Computed values

| Crystal | Case | Functional | Remark | Result |
|---|---|---|---|---|
| α-cristobalite SiO2(101) surface with 4.9 single silanol groups per nm² | O atom (in C7H12HfNO2; bonded to H, O and Hf; donating an H bond to O) of the adsorbed product of the step O-Hf(C5H5)(NMe2)2* + H2O2 → O-Hf(C5H5)(NMe2)(OOH)* + HNMe2 (earlier: HfCp(NMe2)3 binds at O-H and loses NMe2 as HNMe2), surface coverage 0.61 nm⁻² | r2SCAN ΔSCF on r2SCAN+rVV10 geometries | its lab check passed, but had no case like this; the product may have lower forms; less sure, as electrons probably drifted into a level that the hole pulls down | BE(O 1s) relative to E_vac of the surface prior to adsorption (single-line experimental calibration) 538.87 eV; XPS chemical shift of O 1s from the substrate component 0.89 eV; final-state component of the O 1s CLS (referenced to the substrate line) -0.59 eV |
| bare α-Al2O3(0001) | surface O atom (bonded to 2 Al, and to Si of the adsorbate; 0.3 Å above the adsorbate-free surface's top heavy atom) beside intact adsorbed SiF4, coverage 0.73 per nm² | PBEsol ΔSCF on r2SCAN+rVV10 geometries | its lab check passed, but had no case like this; partly dissociated, with a bond stretched by over 18%; a bond of the surface opens | BE(O 1s) relative to E_vac of the surface prior to adsorption (single-line experimental calibration) 537.66 eV; XPS chemical shift of O 1s from the substrate component 2.19 eV |
| HfO2 (amorphous, 6.7 surface OH per nm²) | surface O atom (bonded to 2 H and Hf; donating an H bond to O, donating an H bond to S; 0.3 Å above the adsorbate-free surface's top heavy atom) beside reacted SOCl2 (split into ClO2S (with O from the slab, on Hf) and Cl (on Hf)), surface coverage 0.84 nm⁻² | HSE06 ΔSCF on r2SCAN+rVV10 geometries | its lab check passed, but had no case like this; one small patch, and a learned potential made the glass; other products may be lower | BE(O 1s) relative to E_vac of the surface prior to adsorption (single-line experimental calibration) 538.40 eV; XPS chemical shift of O 1s from the substrate component 4.05 eV |
| InGaZnO4 (amorphous, 6.9 surface OH per nm²) | surface O atom (bonded to 2 H and Zn; donating an H bond to Cl, donating an H bond to O; 0.2 Å below the adsorbate-free surface's top heavy atom) beside reacted HCl (split into Cl (on In) and H (on O)), surface coverage 0.86 nm⁻² | HSE06 ΔSCF on r2SCAN+rVV10 geometries | its lab check passed, but had no case like this; one small patch, and a learned potential made the glass; the surface is metastable, as it has a lower form; other products may be lower | BE(O 1s) relative to E_vac of the surface prior to adsorption (single-line experimental calibration) 537.45 eV; XPS chemical shift of O 1s from the substrate component 2.92 eV |
| bare NiAl(110) | O atom (bonded to C and Si, and to Al of the surface; O-C 1.45 Å, O-Si 1.74 Å, O-surface Al 2.07 Å) of intact adsorbed Si(OEt)4, coverage 1.08 per nm² | PBEsol ΔSCF on r2SCAN+rVV10 geometries | its lab check passed, but had no case like this; partly dissociated, with a bond stretched by over 18% | O 1s binding energy (referenced to the Fermi level, calibrated to one measured line) 532.61 eV |